Computed values

r²SCAN+rVV10 run on α-(UO₂)₂(C₂O₄)(OH)₂·2H₂O finished: hole mass (at 2° from [10−1]) = 1.7 m_e, hole mass (at 3° from b) = 7.3 m_e, hole mass (at 18° from [101]) = 21 m_e
r²SCAN+rVV10 run on FeSn₂C₆N₆ (space group P3̄, #147) finished: hole mass (in the ab plane) = 3.7 m_e, hole mass (along c) = 1.9 m_e
r²SCAN+rVV10 run on Li₂CsP (space group Pmmn, #59) finished: hole mass (along a) = 0.32 m_e, hole mass (along b) = 0.89 m_e
r2SCAN meta-GGA run on strontium chlorapatite (Sr₅(PO₄)₃Cl) finished: hole mass (in the ab plane) = 8.2 m_e, hole mass (along c) = 5.6 m_e
r2SCAN meta-GGA run on Zn₃OF₄ (space group Cc, #9) finished: hole mass (at 6° from c) = 5.7 m_e, hole mass (at 6° from the normal to the bc plane) = 33 m_e
r²SCAN+rVV10 run on CuLaTeSe (space group P2₁/c, #14) finished: hole mass (at 10° from [101]) = 0.28 m_e, hole mass (along b) = 0.68 m_e, hole mass (at 18° from [10−1]) = 0.74 m_e
r2SCAN meta-GGA run on BaCa(CO3)2 (space group C2/c) finished: hole mass (along b) = 1.9 m_e, hole mass (along [101]) = 2.3 m_e, hole mass (at 12° from [10−1]) = 11 m_e
r2SCAN meta-GGA run on MgScO₄B (space group Pnma, #62) finished: hole mass (along c) = 2.4 m_e, hole mass (along b) = 3.2 m_e, hole mass (along a) = 16 m_e